Task: estimate the r²SCAN result for a neutral Ta antisite on the Hf site (Ta_Hf) in Hf2Ta3C5 [C2/m] (30-atom supercell, referenced to the pure elements) (remark: doubtful: it includes the strain energy of another functional's geometry).
Answer: formation energy 0.9 eV